r2SCAN run on m-zirconia, Hf_Zr–Y_Zr complex, charge -1, atom: Hf with 7 O at 2.06 to 2.23 Å, part of the defect finished: ground-state Bader charge of Hf = 2.65 e
r2SCAN+rVV10 run on amorphous SnO2, one H2 molecule (remark: not checked against measurements; a learned potential made the glass; for the intact gas, which may also react with the glass; in some cells a lower path may be missing) finished: median activation energy of permeability for 5 model cells (peak of the lowest-barrier path across the glass, gas-phase reference) = 1.97 eV, ZPVE-corrected permeation energy barrier (top of the easiest percolation path through the glass, free gas taken as zero, median over 5 cells) = 2.16 eV, median Ea for diffusion (highest transition state on the easiest route through the glass vs. the most stable site, n = 5 cells) = 1.76 eV, diffusion barrier including zero-point energy, from the lowest-energy site to the top of the easiest path through the glass (median over 5 cells) = 1.79 eV
r2SCAN run on ruthenium (Ru) in P63/mmc, #194, Al_Ru-O_i pair, 96-site supercell, pair separation 2.90 Å, 3 common host neighbors, O coordinated by 4 Ru (remark: not checked against measurements) finished: pair binding energy (positive when binding is favorable) = -0.123 eV
r2SCAN run on TiAlN2 in I41/amd, #141, one I atom captured by the Ti monovacancy, I in a 6N+3Ti shell, one Al atom on an Ti site finished: shortest iodine-nitrogen distance = 2.07 Å, shortest iodine-titanium distance = 2.47 Å, I–vacancy distance (vacancy on the nearest ideal Al site) = 0.52 Å